Computed values

threefold-coordinated Si atom (C_3≡Si•) near the interface of SiO2 on polar 4H-SiC faces, 0.8 Å into the 4H-SiC from interface 1, the Si face, (0001), of 4H-SiC against SiO2, total charge 0, reaction: Si• + H2S → Si-SH + H / r2SCAN+rVV10 + transition-state theory with a kT/h prefactor (remark: one path at one site in one model; more than one step, with one saddle converged; not checked against measurements) / log10 of the zero-point-corrected forward rate per second (at 125 °C) -4.4 / log10 of the zero-point-corrected forward rate per second (at 400 °C) 2.9
gaseous AlCl2(SH), name: dichloro(sulfanyl)aluminium / binary-encounter-Bethe (BEB) theory on G0W0 levels//ωB97X-D3(BJ) (remark: this method missed its lab check) / peak total electron-impact ionization cross section 13.3 Å²
O vacancy near the interface of HfO2/SiO2 on Si(001) (model 2), 2.4 Å into the amorphous SiO2 from interface 3, the second interface of SiO2 with HfO2, at a site bonded to 2 Si, Fermi level at the VBM of Si, against O2 molecules / HSE06 (remark: one site in one model; not checked against measurements) / formation energy (charge +2) 6.81 eV / formation energy (charge 0) 5.75 eV
antipolar orthorhombic (Pbca) Hf0.5Zr0.5O2 with Ba on 3.12% of the cation sites and compensating vacancies on 1.56% of the O sites, clamped to the polar phase's (001) plane at -2% biaxial strain, in its own lowest orientation, one quasi-random Zr16Hf15BaO63 cell / PBEsol (remark: not checked against measurements) / shortest edge of the pseudocubic cell 4.936 Å / middle edge of the pseudocubic cell 5.157 Å / longest edge of the pseudocubic cell 5.265 Å
In-Ga-Zn oxide (amorphous, 5:1:6 metal atomic ratio), Zn atom (bonded to 4 O; 3.51 Å from the defect) at interstitial H (charge -1; as H on metal; nearest metals Zn at 1.7 Å, Zn at 1.9 Å, In at 2.3 Å, Zn at 2.5 Å and Zn at 3.1 Å) / r2SCAN (remark: not checked against measurements; a learned potential made the glass; usually not the lowest form at this charge; includes a lasting rearrangement of the glass; without the cell's charged background, about 0.2 eV higher per unit of positive charge; with the core hole its sign may differ) / initial-state Zn 1s binding-energy shift (relative to its element's mean in the defect-free film) -0.50 eV / initial-state Zn 1s binding-energy shift (relative to the same atom without the defect) -0.13 eV
H interstitial defect in the vicinity of the orthorhombic Hf0.5Zr0.5O2(100)/a-SiO2 interface, distance to interface 1 = 1.8 Å, in a-SiO2, CN(O) = 1 at q = +1, CN(Si) = 1 at q = -1 / HSE06 (remark: one site in one model; a metastable level; the H stays a proton, with its electrons on the stack's own atoms; this method missed its lab check) / transition level above valence band of amorphous SiO2 (0/-1) 2.86 eV / transition level below conduction band of amorphous SiO2 (0/-1) 4.61 eV
4H-SiC, Mg-on-Si substitution complexed with a vanadium-on-Si substitution, 4H polytype, charge -1, Cs symmetry, local vibrational mode: the 4th highest of 5, mostly of atoms other than the defect's Mg, in a phonon gap / r2SCAN (remark: its lab check passed, but had no case like this; the structure may be metastable in r2SCAN) / isotope shift of the harmonic wavenumber (²⁶Mg in place of ²⁴Mg at the defect's Mg) -1.2 cm-1 / isotope shift of the harmonic wavenumber (¹³C in place of ¹²C at a C 2.10 Å from the defect's Mg) -15.7 cm-1
isolated Al adatom on fully H-terminated diamond(111), one H per top C atom / transition-state theory on r2SCAN+rVV10 (remark: this method missed its lab check on barriers; a lower point lies beside this saddle; the prefactor is assumed, and may be tenfold off; only a scale, as the barrier is under 3 kT) / rate per path of hopping in the easiest direction (25 °C) 5.5e+12 s⁻¹ / rate per path of hopping in the easiest direction (100 °C) 7.1e+12 s⁻¹ / rate per path of hopping in the easiest direction (250 °C) 1e+13 s⁻¹ / rate per path of hopping in the easiest direction (400 °C) 1.3e+13 s⁻¹
Co(PF3)* → Co* + PF3* on the Co/Si-terminated CoSi2(110) surface / harmonic transition-state theory on rev-vdW-DF2 (remark: this method missed its lab check on barriers) / log10 of the forward rate constant in s⁻¹ (200 °C) 4.2 / log10 of the forward rate constant in s⁻¹ (300 °C) 5.7 / log10 of the forward rate constant in s⁻¹ (400 °C) 6.7 / log10 of the backward rate constant in s⁻¹ (300 °C, per site at unit coverages) 4.1
HfZrO4 (Pc), Zn on Hf's site, polar orthorhombic phase, Hf and Zr in alternate (001) planes, charge -1, spin 1/2, about C1 symmetry, nucleus: O with 2 Zr at 2.05 to 2.14 Å and 1 Hf at 2.15 Å, 2.77 Å from the atom with the most spin / HSE06 (remark: this charge is never the stable one) / isotropic ¹⁷O hyperfine coupling a -5.48 MHz / axial ¹⁷O hyperfine coupling b (A∥ = a + 2b) -4.36 MHz / quadrupole coupling eQVzz/h of ¹⁷O 2.23 MHz / field-gradient asymmetry η 0.73 / net spin on the atom (in its Voronoi cell) 0.022 electrons / net s spin on the atom (in its PAW sphere) 0.001 electrons
aq. reaction producing SiF3(OCH2SiH3) + H2O from SiF3(CH2SiH3) + H2O2, 1 molar in pure water, molecules treated as undissociated, explicit solvent omitted / LC-ωPBE-D3(BJ)/SMD//B3LYP-D4 (remark: checked against only a few measurements) / Gibbs energy of reaction at 25 °C -287.0 kJ/mol
wurtzite GaN co-doped with Li (12.5% of cation sites) and P (12.5% of cation sites), zero stress, single Ga36Li6P6N48 SQS, lowest-energy unconstrained switching path found, 48 f.u. reversed / LDA (remark: not checked against measurements) / switching barrier 89.6 meV per formula unit
BN (F-43m), lattice N atom given an initial recoil energy, primary knock-on atom with 4 bonds to B, initial velocity along [0.32 -0.48 1], 26° from head-on with a bonded neighbor, aimed 0.6 Å wide of the N atom 4.4 Å ahead, 184-atom system at 0 K / r2SCAN molecular dynamics (remark: not checked against measurements; from the kinematics of one head-on collision with a free atom) / minimum Xe ion energy to give the threshold recoil (for any lasting damage) 154 eV / minimum electron energy to give the threshold recoil (for any lasting damage) 271 keV
SiH2I2 adsorbed on bare wurtzite ZnO(10-10), coverage 0.75 per nm², reacted: split into SiH2I (on O and Zn) and I (on Zn), 1 I-Si bond opened / rev-vdW-DF2//r2SCAN+rVV10 (remark: not checked against measurements; other products may be lower) / reactive adsorption energy from the gas (negative if exothermic) -2.93 eV
pristine Ir(111) slab, band of the symmetric C-H stretch of CH2 bonded to C and Zn (one mode per cell) at the reacting site before the step ZnEt* → Zn* + Et* (earlier: ZnEt2 dissociates at its bond to Et), cell covering 1.0 square nanometres / r2SCAN+rVV10 (remark: such values missed their lab check in r2SCAN+rVV10; noisy force constants) / harmonic wavenumber 3019 cm-1 / anharmonic wavenumber (Morse estimate) 2887 cm-1 / harmonic wavenumber with D in place of H 2192 cm-1
Ar at the coincidence-site interface formed by joining Cu(111) to Ru(0001), solute substituted into the most open Cu site, one per 0.72 nm², 13:12 surface cells matched, rotation angle 16.1°, Ru strains -2.7% and -2.7% / r2SCAN (remark: not checked against measurements; an idealized interface, with no sites tried inside the Ru) / segregation energy from a substitutional site in bulk Cu (negative if bound) -0.54 eV
sapphire (Al2O3), N-on-O substitution complexed with Cu in an interstitial position, charge +1, C1 symmetry, atom: the defect's N, with 4 Al and 1 Cu as neighbours / HSE06 at r2SCAN's lattice / single-atom (Einstein) wavenumber (stiffest axis, with all other atoms held, 80-site cell, one k-point) 756 cm-1
In-Ga-Zn oxide (amorphous, 3:1:1 metal atomic ratio), In atom (with a share of the trapped electrons; neighbours O at 2.12, 2.16 and 2.25 Å; nearest metal Zn at 2.80 Å; 1.58 Å from the defect) at an O vacancy with one H 2.2 Å away (charge -1; as H on metal; the missing O was bonded to 2 In and 1 Zn; the metals nearest to the vacant site are In at 1.6 Å, Zn at 1.7 Å, In at 2.4 Å, Ga at 3.3 Å and In at 3.5 Å) / r2SCAN ΔSCF (remark: not checked against measurements; a learned potential made the glass; it may ionize in a larger cell; metals trap two of the electrons, and in HSE06 such forms are almost never as stable as charge +1; without the cell's charged background, about 0.2 eV higher per unit of positive charge) / core-level In 3d binding-energy shift (relative to its element's mean in the defect-free film) -0.43 eV
oxygen-vacancy–nitrogen complex near the interface of an amorphous La2O3 film on amorphous SiO2, 0.5 Å deep in a-La2O3, measured from interface 1 / HSE06 (remark: one site in one model; a nearby site is lower; a lower state of another sort isn't counted; a lower structure may be missing; includes a wider rearrangement of the stack; not checked against measurements) / binding energy (positive if bound) relative to a free N atom (charge +2 before and after) 5.62 eV
aluminum nitride (AlN), O-on-N substitution complexed with a Sc-on-Al substitution, charge -1, atom: O with 3 Al at 1.77 to 1.95 Å and 1 Sc at 2.08 Å, part of the defect / r2SCAN ΔSCF (remark: such values missed their lab check) / core-level O 1s binding-energy shift (relative to O on N's site at charge +1) -3.04 eV / initial-state part of the O 1s shift (relative to O on N's site at charge +1) -3.10 eV / final-state (screening) part of the O 1s shift (relative to O on N's site at charge +1) 0.06 eV
H-terminated Si(111) (one H per surface Si) after addition of 5.2 HCl per nm², recoil ejection of SiHCl2 from the surface, recoil group: whole SiHCl2, direction: outward normal, surface attachment: 1 Si-Si bond, depth of group's Si below highest atom: 2.82 Å, cell: 1.15 nm², temperature: 0 K / r2SCAN molecular dynamics (remark: this method missed its lab check on differences between elements' cohesive energies; may be off, as the trajectory didn't conserve energy well; the threshold for a recoil of one of its atoms alone could be quite different) / threshold recoil energy 4.82 eV / ratio of the threshold recoil energy to the frozen-atom removal energy 1.64
breaking of the Si-N bond in a cluster model of SiCN, SiF3-N(CH3)2, on reaction with H3PO4 in the aqueous phase, microsolvated by 3 extra waters, 1 mol/L etchant, associative route / r2SCAN-D4/SMD//B3LYP-D4 (remark: this method missed its lab check) / Gibbs energy of the product complex relative to the separated reactants (25 °C) -106.9 kJ/mol
amorphous In-Ga oxide (In:Ga = 2:1), Ga atom (bonded to 4 O at 1.80 to 1.89 Å) (the lower in coupling of 2 such), defect-free, quenched sample 6 / r2SCAN (remark: such values missed their lab check; a learned potential made the glass) / quadrupole coupling C_Q of ⁷¹Ga 16.8 MHz / field-gradient asymmetry η 0.60
magnesium oxide (MgO), Ga-on-Mg substitution complexed with a Sc-on-Mg substitution, charge -1, spin 1/2, about C2v symmetry, nucleus: Mg with 6 O at 2.09 to 2.16 Å, 2.88 Å from the atom with the most spin, mean of 4 alike / DD-PBE0 on HSE06 geometries / quadrupole coupling eQVzz/h of ²⁵Mg 2.67 MHz / net spin on the atom (in its Voronoi cell) 0.021 electrons
polar orthorhombic (Pca21) Hf0.5Zr0.5O2 with Sc on 3.12% of the cation sites and F on 1.56% of the anion sites, mechanically free, single Zr16Hf15ScO63F SQS, monodomain, long axis as 1, polarization as 3, sign of P taken from the fluorite reference / HSE06 (remark: not checked against measurements) / elastic constant C44 93 GPa / elastic constant C55 87 GPa / elastic constant C66 127 GPa
gallium nitride (GaN), Fe-on-Ga substitution complexed with a S-on-N substitution, charge +1, spin 5/2, about C3v symmetry, nucleus: S with 3 Ga at 2.26 Å and 1 Fe at 2.29 Å, part of the defect, 2.29 Å from the atom with the most spin / HSE06 (remark: the isotropic part lacks core polarization) / principal ³³S hyperfine value (smallest in size) 9.88 MHz / principal ³³S hyperfine value (middle in size) 9.88 MHz / principal ³³S hyperfine value (largest in size) 16.0 MHz
β-Si3N4(0001) passivated by 6.0 NH2 and 6.0 NH per nm², etch step (*N)2(*NH)Si(NH2) + HF(g) + H2O(g) → (*N)(*NH)SiF(NH2) + *NH + H2O(g) (HF breaking the Si-N back bond (to *N), with H2O as the proton's relay), simulation cell with a 1.50 nm² cross-section parallel to the surface / HSE06-D3(BJ)//r2SCAN+rVV10 (remark: not checked against measurements; a better way to the gas may need less) / desorption energy of the gaseous product 0.54 eV
Ru(0001) with 0.25 ML of O in hcp hollows, (2×2), band of the symmetric C-H stretch of CH3 bonded to C (one mode per cell) at the reacting site after the step Pt(MeCp)Me3 → Pt(MeCp)Me2* + Me*, cell covering 1.0 square nanometres / r2SCAN+rVV10 (remark: the product may have lower forms) / mean length of the stretching bonds 1.094 Å / Cartesian force constant between the bond's two atoms (along the bond) 29.6 eV/Å²
a-In-Zn-O (cation ratio In:Zn = 2:1), O atom (bonded to 3 In and 1 Zn; 3.19 Å from the defect) at an O vacancy (charge +2; the missing O was bonded to 2 In and 2 Zn; nearest metals Zn at 2.0 Å, In at 2.2 Å, Zn at 2.3 Å, In at 2.4 Å and In at 3.6 Å) / r2SCAN (remark: such values missed their lab check; a learned potential made the glass; includes a lasting rearrangement of the glass) / quadrupole coupling C_Q of ¹⁷O 3.57 MHz / field-gradient asymmetry η 0.83
pristine (110) surface of rutile TiO2, ordered monolayer of the amine C6H7N (R-NH2 → RNH2*, R = phenyl), molecular coverage 2.61 nm⁻², 1 per periodic cell / optB88-vdW on rev-vdW-DF2 geometries (remark: this kind of calculation missed its lab check; sensitive to the slab's thickness; such changes were mostly too negative) / change in work function on coating (the step in the vacuum level, with no band bending) -1.45 eV
Ru(0001)/a-SiO2/Ru(0001) stack with 1.1 extra O atoms per nm², O atom (bonded to 1 Nb at 1.98 Å and 3 Ru at 2.14 to 2.20 Å; bonded to the added Nb; 1.5 Å outside the electrode's outer plane) at Nb on Si's site (2.5 Å into the amorphous SiO2 from the electrode's outer plane) in a stack / PBEsol ΔSCF on r2SCAN geometries (remark: atoms' shifts narrowly missed their lab check; one small model of the interface) / core-level O 1s binding-energy shift (relative to the same atom without the defect) 0.08 eV / initial-state part of the O 1s shift (relative to the same atom without the defect) 0.74 eV / final-state (screening) part of the O 1s shift (relative to the same atom without the defect) -0.66 eV
O vacancy near the amorphous Al2O3/amorphous SiO2 interface, 6.1 Å into the amorphous SiO2 from interface 1, total charge 0, reaction: among the atoms of Si-Si + H2O, a step that breaks O-H and forms Si-H / HSE06 (remark: one path at one site in one model; a more direct path may be much lower; may include a change elsewhere in the stack; the start is hardly a minimum; the top is that of the reactants' approach, before the bond breaks; the bond breaks after this top; not checked against measurements) / forward barrier 0.01 eV